When vanadium (V, which isn't a vacancy) on Sc's site in ScAl7N8 (space group Cm) (an ordered alloy) is calculated with DFT-r2SCAN, the nearest-neighbor V-N distance (charge state +1) is 1.88 Å, the off-center displacement of V (charge state +1) is 0.02 Å, the nearest-neighbor V-N distance (charge state -1) is 2.02 Å and the off-center displacement of V (charge state -1) is 0.10 Å.